First-principles data

intermetallic MgSc<sub>2</sub>Al (Fm-3m, No. 225) was studied in DFT (r2SCAN) (remark: without LO-TO splitting), where its top zone-centre optical mode equals 288 cm-1. Within DFT-PBEsol, CaInO6I (P312) (remark: without LO-TO splitting) is found to have a top zone-centre optical mode of 678 cm-1. Ta3Al2Si4 (C2) was studied in TM, where its density of states within about 0.2 eV of the Fermi energy equals 0.198 states/eV per atom. Within DFT (r2SCAN), scheelite lutetium niobate (I4<sub>1</sub>/a, No. 88) (+1% biaxial strain in the (001) plane, other dimensions held) (remark: without LO-TO splitting) is found to have a top zone-centre optical mode of 790 cm-1. Within MS1, B20 PdAl (-1% biaxial strain in the (001) plane) is found to have a density of states within about 0.2 eV of the Fermi energy of 0.252 states/eV per atom, an elastic strain energy of 2.620 meV atom⁻¹ and an average in-plane stress (tensile positive) of -3.075 GPa. Within hybrid DFT (HSE06), Nb5C2N3 (P-6m2) is found to have a mean atomic volume of 10.9 Å^3/atom. Within WC, Mg2CoAl3 (P63/mmc) is found to have a computed band gap of 0.00 eV. Within PET-MAD-S 1.6 (machine-learned potential), Cd2Zn2STeSe2 (Amm2, No. 38) is found to have a formation enthalpy of -0.74 eV atom⁻¹. AgInGeO4 (I-4) was studied in DFT-PBEsol, where its mean atomic volume equals 16.2 Å^3/atom. Within HISS, intermetallic EuZn (P4/mmm, No. 123) is found to have a computed band gap of 0.00 eV. CdZn<sub>4</sub>SSe<sub>4</sub> (I-4m2, No. 119) was studied in DFT (LDA), where its effective mass of electrons equals 0.08 m_e. intermetallic MoPt<sub>4</sub> (I4/m, No. 87) (+0.5% biaxial strain in the (001) plane) was studied in PET-OMat-S (machine-learned potential), where its elastic strain energy equals 0.730 meV atom⁻¹ and its average in-plane stress (tensile positive) equals 1.477 GPa.